Computed values

According to PBE0-D3(BJ), gaseous Ge(nPr)Cl3 has a Ge-C distance (centre to ligand) of 1.929 Å, a Ge-Cl distance (centre to ligand) of 2.135 Å, an intrinsic atomic orbital charge on the central Ge of 1.04 e and a Bader charge on the central Ge of 1.84 e.
According to ωB97M-V//ωB97X-D3(BJ), the gas-phase dissociation AlCl(NEt2) → Al(NEt2) + Cl (remark: not checked against measurements) has a bond dissociation energy at 0 K of 3.21 eV.
According to harmonic transition-state theory on r2SCAN+rVV10//rev-vdW-DF2, the reaction Rh(CH3C(O)CHC(CH2)O)(acac)2* → Rh(acac)2* + CH3C(O)CHC(CH2)O* on Rh(111) precovered with 15.9 Si per nm² (1.57 nm² cell, acac: acetylacetonate) (remark: the same calculation in rev-vdW-DF2 missed its lab check on clean surfaces' barriers; the saddle has no imaginary mode on a rigid slab; the saddle is mainly another motion than the bond's breaking; the slab's lower magnetic state isn't used) has a log10 of the forward rate constant in s⁻¹ (200 °C) of 11.6, a log10 of the forward rate constant in s⁻¹ (300 °C) of 11.8, a log10 of the forward rate constant in s⁻¹ (400 °C) of 11.9 and a log10 of the backward rate constant in s⁻¹ (300 °C, per site at unit coverages) of -10.7.
According to PBEsol on HSE06 geometries, a vacancy of Zn in wurtzite ZnO (P63mc) (charge -1, spin 1/2, about Cs symmetry, nucleus: Zn with 4 O at 1.96 to 1.98 Å, 4.82 Å from the atom with the most spin, mean of 2 alike) has a net spin on the atom (in its Voronoi cell) of 0.003 electrons.
According to r2SCAN+rVV10, the reaction GeH4 → GeH3* + H* (with the H going to the surface's O, opening one of the surface's Si-O bonds) on methyl-functionalized amorphous SiO2 (model of SiOCH) with 2.8 Si-CH3/nm² and 1.4 OH/nm² (A = 1.45 nm² per cell) (remark: this method missed its lab check on barriers; a lower path may exist; one patch of a glass that a learned potential made; the slab may have a lower form) has an activation barrier (from the adsorbed state) of 2.86 eV and a transition-state energy (relative to the separated reactants) of 2.57 eV.
At the HSE06+rVV10 on r2SCAN+rVV10 geometries level, one Cs atom on free-standing graphene with a trivacancy (remark: the same calculation in r2SCAN+rVV10 missed its lab check) shows a binding energy (at its deepest site, against the free atom, positive if bound) of 3.04 eV, an energy relative to the free atom (at the transition state for passing through) of 3.03 eV, an energy relative to an adatom on the pristine sheet (at its deepest site) of -1.39 eV and an energy relative to an adatom on the pristine sheet (at the transition state for passing through) of 4.69 eV.
According to rev-vdW-DF2//r2SCAN+rVV10, the reaction OH(surface) + 1/2 F2(g) → F(surface) + 1/2 O2(g) + 1/2 H2(g) on hydroxylated monoclinic HfO2(-111), with 2.3 terminal OH and 2.3 bridging OH per nm², after replacing 3.1 OH per nm² by F (1.31 nm² cell) (remark: not checked against measurements) has a mean reaction energy (from zero up to this coverage) of -0.72 eV.
At the HSE06 hybrid DFT level, Ir replacing Al in α-Al2O3 (R-3c, No. 167) (spin magnetic moments of 1 and 0 μB in charge states +1 and 0, respectively) (remark: such values missed their lab check) shows a relaxation energy (charge +1, from the geometry of charge 0) of 0.99 eV, a Huang Rhys factor (charge +1, from the geometry of charge 0) of 11, an effective phonon energy (charge +1, along the +1/0 configuration coordinate) of 80 meV, a relaxation energy (charge 0, from the geometry of charge +1) of 1.00 eV, a Huang Rhys factor (charge 0, from the geometry of charge +1) of 11 and an effective phonon energy (charge 0, along the +1/0 configuration coordinate) of 80 meV.